{"compound": "TlInSiF6", "space_group": "Fm-3m, No. 225", "method": "HSE06", "calculated min. direct gap [eV]": 4.85}
{"compound": "B2O3", "space_group": "Cc", "method": "r²SCAN0", "calculated min. direct gap [eV]": 11.27, "density [g/cm³]": 3.28, "energy above the lowest-energy combination of other phases [meV per atom]": 81, "measured": "B2O3 (amorphous, vitreous): density = 1.8766 g/cm³ (273 K)"}
{"compound": "ScAl2N3", "space_group": "Pmn21", "method": "r²SCAN", "calculated min. direct gap [eV]": 0.53}
{"compound": "SnMoSe5", "space_group": "P1, No. 1", "method": "r²SCAN+rVV10", "calculated min. direct gap [eV]": 0.41}
{"compound": "MgSi2P2S2", "space_group": "Fdd2, No. 43", "method": "HSE06", "calculated min. direct gap [eV]": 2.94}
{"compound": "Sr2Sc2B4O11", "space_group": "P-1, No. 2", "method": "HSE06", "calculated min. direct gap [eV]": 5.97}
{"compound": "TiV2O6", "space_group": "C2/m, No. 12", "method": "r²SCAN+U", "calculated min. direct gap [eV]": 1.39}
{"compound": "KSiC11NF6", "space_group": "Pm, No. 6", "method": "HSE06", "calculated min. direct gap [eV]": 0.60}
{"compound": "GaAlBN3", "space_group": "R3m", "method": "r²SCAN", "calculated min. direct gap [eV]": 3.82}
{"compound": "MgB2C2", "space_group": "Cmce", "method": "HSE06", "calculated min. direct gap [eV]": 2.02}
{"compound": "Li8AsCl5", "space_group": "P-6m2", "method": "HSE06", "calculated min. direct gap [eV]": 2.59, "calculated energy gap including spin-orbit interaction [eV]": 2.50}
{"compound": "NaCaGd2Y3O5Br2Cl4", "space_group": "Cm, No. 8", "method": "HSE06", "calculated min. direct gap [eV]": 1.40}
{"compound": "Ba(VO)2F8·H2O", "space_group": "Fdd2, No. 43", "method": "HSE06", "calculated min. direct gap [eV]": 4.56, "density [g/cm³]": 2.34, "energy above the lowest-energy combination of other phases [meV per atom]": 24}
{"compound": "KCO3", "space_group": "P2_12_12, No. 18", "method": "HSE06", "calculated min. direct gap [eV]": 6.85}
{"compound": "KBiRe2O6", "space_group": "Pmn2_1, No. 31", "method": "HSE06", "calculated min. direct gap [eV]": 1.73}
{"compound": "PdTiMoO6", "space_group": "C2/c", "method": "r²SCAN", "calculated min. direct gap [eV]": 0.24}